crystal  space group  case  theory  remark  isotropic hyperfine parameter a(⁶⁹Ga) [MHz]  axial hyperfine coupling constant b of ⁶⁹Ga (with A∥ = a + 2b) [MHz]
wurtzite GaN  P63mc  interstitial Ir, charge 0, spin 1/2, about Cs symmetry, nucleus: Ga with 4 N at 1.95 to 1.99 Å and 1 Ir at 2.58 Å, 2.58 Å from the atom with the most spin, mean of 2 alike  PBEsol on HSE06 geometries  the isotropic part lacks core polarization  -13.4  0.61
β-Ga2O3  C2/m  C on O's site next to interstitial Li, charge 0, spin 1/2, on the O site with 4 Ga at a mean 2.01 Å, about C1 symmetry, nucleus: Ga with 5 O at 1.92 to 2.12 Å and 1 C at 2.23 Å, 2.23 Å from the atom with the most spin  HSE06  this charge is never the stable one; the isotropic part lacks core polarization  313  28.4